Computed values

rhombohedral Bi2Te3 (R-3m), Ir on Bi's site
functional: DD-RSH-CAM
nearest-neighbour Ir–Te distance, charge state 0: 2.68 Å
Ir displacement from the ideal lattice site, charge state 0: 0.32 Å